Calculations on Au7CuAl2 in I4/mmm with r2SCAN yield an a of 4.179 Å and a c-axis lattice parameter of 20.04 Å.
Calculations on Sb substituting for Te (site 2 of 4) in TiMo2Se2Te4 in P3m1 (1 in 16) with r2SCAN+rVV10 yield an a of 3.515 Å, a c-axis lattice parameter of 21.16 Å, an average distance from the dopant site to its 3 nearest neighbors of 2.770 Å and a volumetric strain based on volume per atom of -0.405 %.